First-principles data

According to r2SCAN+rVV10, an O atom (bonded to 3 Rh of the surface) of the adsorbed product of the step OH* → O* + H* (earlier: OH is adsorbed alone) on clean (111) surface of rhodium (θ = 1.01 nm⁻²) (remark: the product may have lower forms) has a distance from adsorbate O to the bonded surface Rh atom of 1.98 angstrom and a Δz above the uppermost heavy atom of the adsorbate-free surface of 1.3 angstrom.